With DFT (r2SCAN), we obtain for the (100) surface plane of magnesium telluride (MgTe) (space group P4₂/mnm) (film thickness 3.9 Å) a surface energy of 0.3 J/m2.

Calculations on the (112̄0) surface plane of CuYSe₂ (space group P3m1) (film thickness 8.1 Å) with PET-OMat-S (machine-learned potential) yield a surface energy of 0.5 J/m2.

With DFT (PBEsol), we obtain for the (112̄0) surface plane of Pd₂BaGe (space group P6₃/mmc) (film thickness 10.9 Å) a surface energy of 0.9 J/m2.

With PBEsol+SOC, we obtain for the (100) surface plane of Rh₂HoB₂C (space group I4/mmm) (film thickness 3.7 Å) (remark: not the ground state) a surface energy of 2.0 J/m2.

With MACE-MPA-0 (machine-learned potential), we obtain for the (001) surface of Ba2Sr3Ca4 (space group C2/m) (8.6 Å film) a surface energy of 0.3 J/m2.

With DFT (PBEsol), we obtain for the (11-20) surface of AgZn2Ga (space group R3m) (7.3 Å film) a surface energy of 0.9 J/m2.

Calculations on the (010) surface plane of Ga₂Co (space group Cmcm) (film thickness 12.6 Å) with DFT (r2SCAN) yield a surface energy of 1.4 J/m2.

Calculations on the (100) surface plane of ZrSc₂O (space group Cmmm) (film thickness 4.8 Å) with r2SCAN+D3(BJ)-ATM yield a surface energy of 1.4 J/m2.

Calculations on the (010) surface plane of Sc₆GeSe₂S₃ (space group C2/m) (film thickness 16.8 Å) with DFT (PBEsol) yield a surface energy of 1.0 J/m2.

With DFT (PBEsol), we obtain for the (112̄0) surface plane of AlGa₃As₃Sb (space group R3m) (film thickness 4.1 Å) a surface energy of 0.5 J/m2.

Calculations on the (112̄0) surface plane of Ga₂Ni₂LaMg (space group P3̄m1) (film thickness 4.2 Å) with HSE12s (remark: doubtful: it includes the strain energy of another functional's geometry) yield a surface energy of 1.2 J/m2.

With SevenNet-l3i5 (machine-learned potential), we obtain for the (110) surface plane of TiNaCs₂F₆ (space group Fm3̄m) (film thickness 12.3 Å) a surface energy of 0.2 J/m2.

Calculations on the (101̄1) surface plane of Cr₆YGe₆ (space group P6/mmm) (film thickness 7.7 Å) with MACE-MPA-0 (machine-learned potential) yield a surface energy of 1.5 J/m2.

With hybrid DFT (HSE06), we obtain for the (101) surface plane of Ni₂PdPtFe₂ (space group P4/mmm) (film thickness 10.2 Å) (remark: doubtful: it includes the strain energy of another functional's geometry) a surface energy of 1.7 J/m2.

Calculations on the (11-20) surface of FeCo2Ni2 (space group R3m) (6.1 Å film) with DFT (LDA) (remark: doubtful: it includes the strain energy of another functional's geometry) yield a surface energy of 3.3 J/m2.

Calculations on the (100) surface plane of Ni₂Co₃O₈ (space group C2/m) (film thickness 13.3 Å) with MACE-MPA-0 (machine-learned potential) yield a surface energy of 1.0 J/m2.

With WC, we obtain for the (101̄0) surface plane of ZnCuRh₂Sc₄ (space group R3̄m) (film thickness 6.6 Å) (remark: doubtful: it includes the strain energy of another functional's geometry) a surface energy of 1.6 J/m2.

With hybrid DFT (HSE06), we obtain for the (001) surface of EuH2 (space group Pnma) (10.4 Å film) (remark: doubtful: it includes the strain energy of another functional's geometry) a surface energy of 0.7 J/m2.

Calculations on the (110) surface plane of SrHN (space group I4mm) (film thickness 15.9 Å) with rev-vdW-DF2 (remark: doubtful: it includes the strain energy of another functional's geometry) yield a surface energy of 0.3 J/m2.

Calculations on the (110) surface plane of CrW₂TiN₂ (space group P4mm) (film thickness 8.4 Å) with MACE-MPA-0 (machine-learned potential) yield a surface energy of 1.9 J/m2.

With DFT (PBEsol), we obtain for the (11-20) surface of LaNbSi3 (space group P63/mmc) (6.2 Å film) a surface energy of 1.7 J/m2.

With DFT (PBEsol), we obtain for the (001) surface plane of Cu₈Fe (space group I4/mmm) (film thickness 5.3 Å) (remark: not the ground state) a surface energy of 1.9 J/m2.

Calculations on the (001) surface plane of Al₁₂Ti (space group Im3̄) (film thickness 7.6 Å) with DFT (r2SCAN) yield a surface energy of 1.0 J/m2.

Calculations on the (101) surface plane of tetragonal triuranium silicide (film thickness 7.3 Å) with PBEsol+SOC (remark: doubtful: it includes the strain energy of another functional's geometry) yield a surface energy of 2.0 J/m2.

Calculations on the (010) surface plane of ZrInAgTe₃ (space group P2₁/m) (film thickness 10.2 Å) with DFT (PBEsol) yield a surface energy of 0.5 J/m2.

With hybrid DFT (HSE06), we obtain for the (100) surface plane of InPd (space group C2/m) (film thickness 6.6 Å) (remark: doubtful: it includes the strain energy of another functional's geometry) a surface energy of 1.3 J/m2.

Calculations on the (010) surface plane of Zn₂SnMgO₄ (space group Cm) (film thickness 8.4 Å) with DFT (LDA) (remark: doubtful: it includes the strain energy of another functional's geometry) yield a surface energy of 0.7 J/m2.

Calculations on the (110) surface of V5Cr4Ni (space group P4/mmm) (6.1 Å film) with HSEsol (remark: doubtful: it includes the strain energy of another functional's geometry) yield a surface energy of 3.4 J/m2.

Calculations on the (10-10) surface of Pt5Al (space group P-62m) (8.3 Å film) with DFT (r2SCAN) yield a surface energy of 2.0 J/m2.

Calculations on the (100) surface plane of ZnCaBaP₂ (space group Cmc2₁) (film thickness 4.2 Å) with optB88-vdW (remark: doubtful: it includes the strain energy of another functional's geometry) yield a surface energy of 0.9 J/m2.

With DFT (r2SCAN), we obtain for the (112̄0) surface plane of Ti₂CAs (space group R3̄m) (film thickness 9.5 Å) a surface energy of 1.9 J/m2.

With DFT (PBEsol), we obtain for the (001) surface plane of Ni₄Pt₃Co₂ (space group C2/m) (film thickness 11.1 Å) a surface energy of 2.4 J/m2.